YNiGeSi in #63 / PET-OMat-S (machine-learned potential) / polycrystalline shear modulus in the Voigt-Reuss-Hill approximation: 53.73 GPa / modulus of elasticity (Hill average): 138.2 GPa / Poisson's ratio from the Hill-averaged bulk and shear moduli: 0.286 / longitudinal sound velocity vl (polycrystalline): 5.439 km/s / polycrystalline transverse sound velocity: 2.976 km/s / Debye temperature from elastic constants: 384.3 K
Fe₃In(0001) surface in #194, 8.4 Å thick / DFT-r2SCAN / surface energy per unit area: 1.63 J/m²
CsNaPbF6 in P312, neutral F interstitial, 27-atom cell / DFT-HSE06 / greatest distance moved by any host atom: 1.101 angstrom
Mg₂La₃Au₃Sn in #38, Ag on the Mg site (Ag_Mg), 1 in every 8 substituted / DFT-PBEsol / substitution energy E_sub: 0.40 eV
Pb₃SSeTe(100) surface in #12, 19.5 Å thick / r²SCAN+rVV10 / E_vac − E_CBM: 3.92 eV
Ta10IrPd in P-1 / DFT-HSE06 / bulk modulus K: 227 GPa
SrPtAs, (11-20) film, ~11 Å thick, indexed on the ordered crystal's axes / DFT-PBEsol / work function φ: 3.77 eV
K₂CdSnS₄ in #5 / r²SCAN50 / computed largest energy gap near the Fermi level: 5.651 eV / computed energy of the lowest unoccupied state relative to the highest occupied state: 5.651 eV [lab value: K2CdSnS4 (monoclinic): band gap = 2.2 eV]
YRuSi in #129, neutral vacant Si site (Va_Si), simulation box of 24 atoms / DFT-HSE06 / density of electronic states g(E) within roughly 0.4 eV on either side of the Fermi level: 0.546 states/eV per atom
cubic yttrium sesquioxide, Ta on the Y site (Ta_Y) (site 1 of 2), 1 in every 16 substituted / DFT (LDA) (remark: doubtful: the moment doesn't fit the electron count, so bands are partly filled on this k-mesh) / total spin magnetic moment of the cell: 0.780 μ_B / maximum site-projected spin moment: 0.625 μ_B
ThSi2-type yttrium disilicide, Nb on the Si site (Nb_Si), 1 in every 20 substituted / DFT-r2SCAN / density of electronic states g(E) within roughly 0.4 eV on either side of the Fermi level: 0.450 states/eV per atom
ScCu₂Si₂ in #139 / DFT-r2SCAN / lattice constant a: 3.807 angstrom / c lattice constant: 10.02 angstrom
TaNi₃ in #223, Fe on the Ni site (Fe_Ni), 1 in every 24 substituted / DFT-PBEsol / substitution energy E_sub: 0.61 eV
V₂CoPd(110) surface in #123, 5.5 Å thick / HSE12s / work function φ: 4.27 eV
Rb₂KAg₃C₆ in #12 / MACE-MPA-0 (machine-learned potential) / bulk modulus K: 34 GPa
CuSnBiSe₃ in #11 / DFT-r2SCAN / formation energy from the elements: -0.31 eV atom⁻¹